| crystal | symmetry | functional | remark | top zone-centre optical mode [1/cm] |
|---|---|---|---|---|
| Ti3Cr2 | R-3m | MACE-MPA-0 (machine-learned potential) | without LO-TO splitting | 248 |
| V3WC4 | P4/mmm | DFT-HSE06 | without LO-TO splitting | 730 |
| HfFeIr2 | P4/mmm | MACE-MPA-0 (machine-learned potential) | without LO-TO splitting | 199 |
| V8Hg | I4/mmm | PET-MAD-S 1.6 (machine-learned potential) | without LO-TO splitting | 303 |
| BaSrTiSe4 | P2_1/m | SevenNet-0 (machine-learned potential) | without LO-TO splitting | 338 |
| Co2PtNi9 | P4/mmm | MACE-MPA-0 (machine-learned potential) | without LO-TO splitting | 257 |
| Cs2AgAuSe2 | P-6m2 | vdW-DF3-opt1 | without LO-TO splitting | 155 |
| InGaAlSb3 | P3m1 | DFT-r2SCAN | without LO-TO splitting | 317 |
| Ti3GeSi5 | I4mm | SevenNet-l3i5 (machine-learned potential) | without LO-TO splitting | 353 |
| Co2Pb3 | P-4c2 | SevenNet-0 (machine-learned potential) | without LO-TO splitting | 160 |
| Sr3NiAs2O9 | P-3m1 | MACE-MPA-0 (machine-learned potential) | without LO-TO splitting | 763 |
| ZrTi3C2Se2 | P3m1 | PET-OMat-S (machine-learned potential) | without LO-TO splitting | 567 |